Simulation summary

compound, space group, system, method, remark, result, lab value
Eu4Be3Si5, "P-6m2, no. 187", -, r²SCAN, -, density 5.40 g/cm³; energy above competing phases 5 meV/atom; cohesive energy 4.16 eV/atom; states at Fermi level 0.62 per eV per atom, -
SiF, R-3m, -, r²SCAN+rVV10, -, shear modulus 22 GPa; Young's modulus 51.2 GPa, -
AgCuS, P21/m, -, r²SCAN, -, density 6.65 g/cm³; energy above competing phases 94 meV/atom; cohesive energy 3.34 eV/atom; states at Fermi level 0.33 per eV per atom, "AgCuS (stromeyerite, Cmcm): density 6.33 g/cm³ (calculated from X-ray cell)"
potassium yttrium tetrafluoride, "P4/mmm, no. 123", spin-unpolarized, GGA-PBE, -, density 3.59 g/cm³; cohesive energy 5.31 eV/atom, KYF4 (phase not stated): density 3.6 g/cm³
MnCuAl5, "Cmc21, no. 36", "double counting: fixed, kelvin: 600", "PBEsol+DMFT at 600 K with a fixed double counting, paramagnetic", -, "paramagnet's gap by DMFT 0.0 eV; mass enhancement by DMFT 1.6; electronic heat capacity coefficient γ by DMFT, per formula unit 24.8 mJ/(mol K²); paramagnet's largest lasting local moment along one axis by DMFT 0.8 μB; largest instantaneous local moment along one axis by DMFT 2.03 μB", -
Ta2VCoB4, "Amm2, no. 38", -, r²SCAN, -, shear modulus 191.9 GPa; Young's modulus 467 GPa, -
BaSm2CoO5, "Immm, no. 71", -, HSE06, 4f moments left out, largest atomic moment 2.48 μB; magnetisation 0.00 T, -
strontium iron niobate, "C2/m, no. 12", -, r²SCAN, -, largest atomic moment 3.93 μB; magnetisation 0.00 T; lead of parallel spins over the best other order -34 meV per magnetic atom, -
Fe4O5(OH)3, P1, -, r²SCAN+rVV10, -, formation energy -1.43 eV per atom, -
CuAl2PN4, "Pmn21, no. 31", -, HSE06, -, calculated least direct gap 4.16 eV, -
EuTa2W2C5, "R-3m, no. 166", -, r²SCAN, -, formation energy -0.21 eV per atom, -
CrAl2H6, Fm-3m, -, r²SCAN, -, volume 6.5 Å³ per atom, -